[PBE+D3(BJ)] Sb2SeTe2, sheet, two layers, parallel, Se over a deeper Te (remark: doubtful): VBM depth below vacuum = 4.44 eV
[rev-vdW-DF2] GeSSb2Te3, two-dimensional (2D) nanosheet: computed min. direct gap = 0.505 eV
[r²SCAN] tetragonal NiTc (space group P4/mmm), 1:1 superlattice: electronic DOS in a window of about ±0.4 eV centered on the Fermi energy = 1.101 states/eV per atom, direction-averaged ωp = 7.374 eV, basal-plane Drude plasma energy ħω_p = 7.711 eV, Drude plasma energy ħω_p along the c axis = 6.647 eV, ρ0λ averaged over transport directions = 4.638 10⁻¹⁶ Ω m², basal-plane ρλ = 4.493 10⁻¹⁶ Ω m²
[HSE06@PBE] RbNaLi2Se4 (space group P-3m1), 2 + 2 superlattice: computed band gap = 1.42 eV
[PET-OMat-S (machine-learned potential)] orthorhombic B2FePt (space group Pmc21): bulk elastic modulus = 209 GPa
[r2SCAN+rVV10] orthorhombic ordered Hf0.5Ti0.5Ge (space group Amm2) (remark: doubtful): electronic DOS in a window of about ±0.4 eV centered on the Fermi energy = 0.438 states/eV per atom
[PET-OMat-S (machine-learned potential)] hexagonal B2CdLi (space group P-6m2), 3:3 superlattice: formation energy = 0.21 eV/atom
[GGA-PBE] Mg2Pt2TlHgSi2 (space group P3m1), 2 + 2 superlattice: cell volume per atom = 20.8 Å3/atom
[MACE-MPA-0 (machine-learned potential)] orthorhombic CuFe2NiPt4 (space group Pmma), 2:2 superlattice: formation energy = -0.20 eV/atom
[PET-OMat-S (machine-learned potential)] TiWCo4Al2 (space group P4/mmm), 1 + 1 superlattice: formation energy = -0.33 eV/atom
[PBE+D3(BJ)] InSe, sheet, two layers, parallel, Se over Se: computed band gap = 1.22 eV
[PET-OMAD-S+D3(BJ) (machine-learned potential)] monoclinic ordered KBr0.5I0.5 (space group C2/m): cell volume per atom = 36.2 Å3/atom